Crystal	Symmetry	Functional	Average distance from Ta to its 10 nearest neighbors [angstrom]
TaVSn2	Imm2, orthorhombic	DFT (r2SCAN)	2.838